First-principles data

Q: What does r2SCAN meta-GGA give for an ordered alloy with Mo substituting for 1 of 16 W atoms in W (Im3̄m) (uncharged W₁₅Mo ordered cell, symmetry Pm-3m, pulled along [100] under uniaxial stress)?
A: The shortest interatomic distance d(W–W) at the highest stress for pairs that were neighbours before straining is 2.8 angstrom, the largest separation of initially neighboring tungsten atoms at the highest stress reached is 3.66 angstrom, the d_min(W–Mo) at peak stress (neighbor pairs of the unstrained lattice) is 2.82 angstrom and the longest W-Mo distance at maximum stress among pairs that are neighbours in the undeformed lattice is 3.64 angstrom.